Relaxed structures from a DFT study of amorphous Mo30Si45C25; melt-quenched

They can include metastable forms, forms that only their symmetry keeps from distorting, and reference structures, such as a clean host or a free molecule. Many lattices were held, and may come from another functional. Learned potentials proposed many of the starting structures, and made any amorphous part.

A cell of the glass (35 C, 42 Mo and 63 Si atoms), relaxed in PBEsol with its volume free:
140
Lattice="12.1679 0 0 0 12.1679 0 0 0 12.1679" pbc="T T T"
C 4.542 1.704 0.007
Mo 11.479 1.191 0.114
C 7.985 1.29 0.066
Si 8.483 6.066 0.087
Mo 1.414 5.307 0.238
Mo 7.145 8.409 0.15
Mo 4.119 9.722 0.165
Mo 10.152 7.857 0.291
C 0.072 8.842 0.402
C 0.417 10.256 0.521
Mo 4.196 3.672 0.673
Mo 2.472 1.578 0.752
Si 4.55 12.103 0.804
Si 5.066 7.278 0.908
C 7.353 10.375 0.93
Si 2.079 11.052 0.902
Si 0.182 3.256 1.062
Mo 10.627 5.159 1.244
Mo 9.308 2.727 1.315
Si 0.749 7.405 1.319
C 0.894 0.524 1.408
Mo 6.398 1.719 1.359
C 2.068 3.535 1.465
C 6.135 3.859 1.624
Mo 9.3 10.033 1.828
Si 7.804 4.805 2.014
Si 5.811 9.799 2.05
Mo 11.761 11.282 2.167
Si 7.457 11.704 2.249
Si 8.356 7.675 2.264
C 10.993 3.331 2.432
Si 2.623 5.166 2.415
Si 3.233 8.877 2.38
Si 9.727 0.404 2.483
C 1.493 8.398 2.713
Si 4.608 0.777 3.067
Si 5.093 4.267 3.118
Mo 1.942 0.244 3.212
Si 4.412 6.807 3.172
C 10.953 9.455 3.2
Si 8.109 2.126 3.381
Mo 3.024 2.834 3.391
Si 11.134 6.419 3.384
C 6.539 0.828 3.468
C 11.568 2.898 3.66
C 7.781 5.629 3.697
Mo 9.615 4.305 3.792
Si 3.593 10.731 3.825
C 11.052 8.209 3.903
Si 6.322 8.27 3.941
Mo 1.932 6.96 4.131
C 0.253 11.686 4.114
Si 8.388 9.68 4.178
Mo 0.707 9.564 4.291
Si 0.798 3.86 4.412
Mo 6 11.052 4.38
C 0.324 5.644 4.463
Si 11.098 1.35 4.601
Mo 10.494 11.054 4.624
Mo 8.795 7.208 4.663
C 2.238 1.478 4.933
Si 7.431 3.926 4.88
Mo 5.998 5.953 4.952
C 3.587 1.759 5.247
Si 3.447 5.272 5.208
Mo 3.971 8.607 5.214
Mo 7.114 1.403 5.497
Mo 4.965 3.281 5.522
Si 9.371 2.5 5.771
Si 10.964 8.71 5.804
Mo 0.769 0.275 5.951
Si 8.125 11.206 5.96
Si 4.752 0.584 6.092
Si 10.065 4.889 6.109
C 2.849 6.958 6.054
Si 2.401 10.435 6.098
Mo 2.158 3.145 6.316
Si 0.173 6.091 6.255
Mo 6.85 8.915 6.265
Si 4.876 10.435 6.697
Mo 1.411 8.282 6.834
Si 11.964 2.361 6.896
Si 7.928 6.501 6.852
C 5.814 2.077 7.125
Si 10.582 11.469 7.077
Mo 7.213 3.87 7.327
C 1.096 4.791 7.303
Si 5.724 5.968 7.425
Si 8.804 0.883 7.529
Si 2.675 5.734 7.529
Mo 10.337 6.854 7.61
C 9.053 5.02 7.716
Si 4.853 8.25 7.704
Si 4.198 3.172 7.997
C 1.878 10.097 7.966
Mo 3.229 11.837 8.006
Mo 9.951 3.092 8.185
Si 8.298 9.677 8.158
Si 0.699 11.525 8.339
Si 1.814 1.712 8.435
C 5.384 4.487 8.528
Si 11.831 4.862 8.509
Si 11.447 8.978 8.462
C 10.063 10.282 8.548
Si 5.387 0.931 8.583
Mo 7.141 7.634 8.938
Mo 6.008 10.535 8.954
Si 1.797 7.197 9.176
Mo 3.229 9.285 9.3
Si 7.535 2.656 9.446
Mo 4.282 6.375 9.366
Si 11.766 1.972 9.513
Si 8.091 11.92 9.494
Mo 8.761 5.134 9.748
C 9.821 11.067 9.86
Mo 11.607 6.828 10.057
C 0.137 8.941 10.132
Mo 3.678 2.02 10.229
Si 9.139 7.585 10.249
Si 5.324 3.954 10.318
Si 4.073 11.565 10.345
Si 11.496 11.871 10.253
Si 5.383 8.516 10.407
C 1.54 8.971 10.353
Si 3.02 4.598 10.64
Si 9.543 2.552 10.692
Mo 6.318 0.973 10.868
Si 1.387 2.766 10.941
Mo 11.386 4.139 10.918
Si 6.43 6.153 10.913
C 11.577 8.738 11.311
C 2.507 8.757 11.319
Si 6.391 10.766 11.493
Si 10.003 10.23 11.6
Si 3.175 6.981 11.678
C 9.423 4.247 11.77
Mo 7.221 3.844 11.864
C 11.618 6.097 11.902
C 9.355 1.162 11.966
C 11.633 11.153 12.039

A cell of the glass (35 C, 42 Mo and 63 Si atoms), relaxed in PBEsol with its volume free:
140
Lattice="12.1725 0 0 0 12.1725 0 0 0 12.1725" pbc="T T T"
Si 7.752 0.347 0.243
Si 6.398 3.339 0.246
Mo 8.644 5.908 0.21
C 2.335 9.018 0.236
C 0.252 4.128 0.323
Mo 3.095 11.363 0.299
C 2.549 5.202 0.432
C 3.793 5.924 0.355
Mo 9.078 10.441 0.446
Mo 4.251 8.171 0.469
Mo 7.411 8.347 0.508
Si 0.823 5.86 0.646
Si 2.904 1.718 0.786
Mo 0.585 0.869 0.91
Mo 5.302 0.877 1.107
Mo 4.096 3.897 1.266
C 5.778 9.366 1.274
C 1.779 9.749 1.31
Si 11.01 3.79 1.495
Mo 11.797 9.463 1.452
Mo 9.83 1.545 1.592
Si 8.504 3.762 1.696
Si 9.589 7.703 1.777
Si 6.947 10.708 1.811
Mo 1.432 3.374 1.983
Si 4.455 6.393 2.126
C 12.008 11.59 2.149
C 11.806 2.177 2.338
Si 7.133 6.448 2.252
C 3.889 11.707 2.265
Si 7.502 1.348 2.44
Si 4.379 9.849 2.506
C 10.076 10.169 2.534
Si 12.067 7.131 2.552
Mo 2.299 8.245 2.775
Mo 1.805 11.145 2.818
Si 5.365 2.47 2.947
C 7.139 3.195 3.058
Mo 10.073 5.429 3.064
C 11.059 11.087 3.063
C 9.4 9.084 3.281
Mo 5.682 12.027 3.536
C 0.242 2.432 3.636
Si 1.715 1.285 3.746
Mo 5.581 4.824 3.682
C 9.446 0.989 3.799
Si 3.168 3.817 3.855
Si 0.09 4.489 3.924
C 8.15 9.312 3.986
Si 8.389 3.992 4.157
Si 10.105 7.523 4.305
Si 3.511 6.692 4.399
C 7.382 8.262 4.482
Si 7.666 10.991 4.509
C 3.063 2.032 4.729
Mo 10.479 2.607 4.66
C 5.416 6.571 4.739
Mo 7.713 6.257 4.839
Si 2.409 9.702 4.778
Si 10.977 12.092 4.783
Mo 7.707 1.656 4.935
Si 0.916 7.443 4.89
Si 4.961 9.91 4.893
C 9.059 12.143 4.869
C 2.556 5.139 5.06
Mo 3.594 12.03 5.197
C 1.067 5.462 5.347
Mo 4.983 2.496 5.383
Si 10.017 5.138 5.622
C 6.401 4.47 5.677
Si 1.024 11.656 5.737
Si 6.088 0.047 6.05
C 7.081 3.265 6.127
Mo 5.973 7.981 6.063
Mo 8.726 8.727 6.172
Mo 4.582 5.357 6.334
Si 11.079 7.491 6.494
Mo 2.09 1.765 6.618
Si 9.094 3.126 6.68
Si 2.479 4.232 6.828
C 7.848 6.993 6.803
Si 3.548 7.97 6.825
Mo 1.18 9.113 6.843
Si 11.756 1.96 6.918
C 0.764 5.251 6.861
Mo 9.616 0.756 7.029
Si 6.698 10.105 7.025
Si 3.441 10.547 7.253
Mo 7.656 4.988 7.372
Si 4.327 0.829 7.458
Si 10.99 9.586 7.598
Mo 6.799 1.897 7.676
Si 4.74 3.242 7.679
Si 0.957 6.839 7.826
Si 8.851 10.671 7.842
Mo 10.953 5.278 7.909
Si 1.758 11.918 8.186
Si 5.277 6.577 8.368
Mo 0.851 3.551 8.605
Mo 7.516 7.723 8.658
Mo 4.976 9.232 8.714
C 11.061 3.077 8.791
Si 9.968 7.356 8.783
Si 6.389 11.667 8.891
Si 10.902 11.777 8.918
Si 2.327 8.599 8.988
Mo 9.063 3.134 9.141
Si 2.898 2.007 9.164
Mo 3.739 4.675 9.305
Si 8.629 0.676 9.436
Si 6.284 3.725 9.537
C 0.475 12.001 9.497
Mo 4.053 11.881 9.612
C 1.863 4.997 9.847
Si 7.834 5.477 9.855
Si 0.287 5.868 9.864
Mo 10.003 9.517 9.968
Si 7.653 9.839 10.145
Si 0.623 1.549 10.183
Si 3.687 6.951 10.308
Si 10.093 5.041 10.441
C 9.734 11.664 10.533
Mo 6.4 1.387 10.656
Si 5.871 8.065 10.67
Si 3.521 9.735 10.728
Si 4.418 3.045 11.027
C 7.342 6.929 10.993
Si 1.136 8.441 11.059
Mo 11.2 2.969 11.183
Si 0.805 11.333 11.216
Mo 1.896 3.513 11.333
C 12.019 9.745 11.294
C 4.667 0.323 11.403
C 0.178 6.887 11.391
Mo 5.625 5.559 11.516
Si 10.513 7.4 11.513
Si 8.717 2.493 11.618
Mo 5.837 10.606 11.552
Si 10.709 0.563 11.707
C 10.752 9.307 11.891

A cell of the glass (35 C, 42 Mo and 63 Si atoms), relaxed in PBEsol with its volume free:
140
Lattice="12.2293 0 0 0 12.2293 0 0 0 12.2293" pbc="T T T"
Mo 9.692 0.148 0.028
Si 7.35 4.415 0.103
Si 11.436 4.05 0.223
C 4.168 10.792 0.262
Si 11.814 1.577 0.427
C 11.765 7.202 0.41
C 4.139 4.427 0.502
Si 4.919 7.686 0.474
C 6.959 7.988 0.545
Mo 7.233 2.083 0.609
Mo 0.644 9.011 0.681
Mo 5.239 0.205 0.791
C 1.072 0.435 0.784
Si 9.557 2.584 0.816
Si 11.937 11.291 0.877
C 2.888 4.428 1.147
C 8.26 5.58 1.227
Si 7.523 11.617 1.252
Si 5.549 3.795 1.548
Si 1.918 5.919 1.729
Si 4.587 9.874 1.811
Si 9.725 10.414 1.783
Mo 10.587 7.903 1.933
Si 9.984 5.518 2.004
Mo 6.431 6.425 1.995
Mo 7.544 9.196 2.233
Si 1.77 0.697 2.451
Si 2.773 3.172 2.549
Mo 11.22 3.249 2.596
Mo 3.272 7.86 2.554
Si 1.986 10.034 2.629
Si 10.511 0.486 2.669
Mo 8.115 4.039 2.825
Si 4.1 1.048 2.889
Si 6.512 1.812 2.87
C 1.07 2.595 2.944
Si 4.261 5.571 2.955
Si 12.154 5.682 3.092
Si 0.56 8.024 3.115
Mo 5.845 11.393 3.334
Mo 11.711 10.366 3.392
C 7.264 7.524 3.579
C 9.589 3.149 3.873
Si 8.961 6.783 3.865
Mo 4.808 3.311 4.015
Mo 8.636 11.357 4.019
C 7.164 0.589 4.137
Si 9.76 9.046 4.15
Mo 0.22 1.084 4.273
Si 4.691 9.402 4.253
Si 5.549 7.189 4.382
Mo 2.747 11.599 4.448
Si 0.685 3.527 4.59
Si 6.841 4.624 4.913
Mo 8.103 2.214 5.01
Si 2.791 4.487 5.025
Si 2.929 6.845 5.004
Mo 7.164 9.16 4.962
C 4.576 0.206 5.107
Mo 1.667 8.911 5.061
Si 10.222 0.641 5.182
C 4.553 1.608 5.446
C 3.46 9.857 5.568
Si 0.487 11.12 5.598
Mo 10.769 3.162 5.691
Si 10.029 5.493 5.65
Mo 0.284 5.957 5.69
Si 11.684 8.65 5.919
Si 1.991 1.313 6.006
C 8.153 10.805 6
Mo 6.577 12.092 5.963
Mo 4.833 5.629 6.174
Si 6.073 2.399 6.313
Mo 9.457 7.783 6.363
Mo 10.174 10.624 6.603
C 8.296 9.532 6.738
Si 4.181 11.193 6.654
Mo 3.706 2.965 6.767
Si 7.41 6.288 6.866
Mo 11.855 0.711 7.102
Si 8.706 3.577 7.083
Mo 3.668 8.342 7.065
Si 5.959 9.531 7.142
Si 8.703 1.132 7.152
C 12.092 2.808 7.245
Si 1.978 4.79 7.309
Si 1.25 7.556 7.425
Si 11.672 4.692 7.679
C 7.626 4.768 7.969
Mo 0.57 10.065 7.955
C 7.069 0.316 8.135
Si 5.578 7.204 8.139
C 5.668 2.524 8.205
Si 5.769 4.429 8.228
C 11.135 11.331 8.266
Si 1.782 0.029 8.377
Mo 1.428 2.483 8.449
C 3.597 11.636 8.366
Si 11.376 8.249 8.609
Mo 10.517 2.548 8.678
Mo 8.538 9.333 8.705
Si 2.993 6.448 8.773
C 9.618 7.563 8.755
C 6.498 10.111 8.838
C 6.389 1.424 8.896
Si 2.875 9.811 8.921
Mo 4.012 1.299 8.963
C 7.306 11.34 8.965
Mo 9.383 12.061 9.051
C 9.654 6.383 9.494
Si 8.375 5.041 9.616
Si 1.276 4.904 9.747
Mo 11.997 0.155 9.872
C 5.681 9.64 9.925
C 9.379 3.582 10.058
Mo 1.006 7.46 10.15
Mo 11.112 5.052 10.22
Si 5.468 5.8 10.202
C 6.886 1.433 10.329
Mo 4.202 8.173 10.272
Si 2.911 3.261 10.36
Si 0.054 2.681 10.541
Mo 4.278 11.229 10.455
Si 8.764 1.908 10.588
Si 0.277 9.91 10.574
Si 10.201 10.472 10.749
C 7.182 5.589 10.907
Si 7.442 11.79 10.861
C 4.566 1.143 11.017
Mo 10.412 7.89 11.043
C 3.193 1.565 11.054
Mo 3.239 5.478 11.211
Si 1.808 0.303 11.295
C 5.867 1.586 11.37
C 11.978 6.424 11.52
Si 2.642 9.952 11.704
Si 8.21 6.772 11.977
Mo 6.103 9.854 11.969
Si 8.524 9.165 12.113
Si 2.544 7.611 12.22
